We ran GGA-PBEsol on Pb$_{4}$CdTe$_{3}$Se$_{2}$ in C2/m, #12 (remark: doubtful: the cell and its end members may not have kept one structure) and found that its ΔH$_{mix}$ relative to Pb$_{4}$CdTe$_{5}$ (I4/m) and Pb$_{4}$CdSe$_{5}$ (I4/m) is 16.86 meV/atom.
When Pb4CdTe2Se3 in Cm is calculated with GFN1-xTB (tight binding) (remark: doubtful: the cell and its end members may not have kept one structure), the ΔH$_{mix}$ relative to Pb$_{4}$CdTe$_{5}$ (I4/m) and Pb$_{4}$CdSe$_{5}$ (I4/m) is 12.91 meV/atom.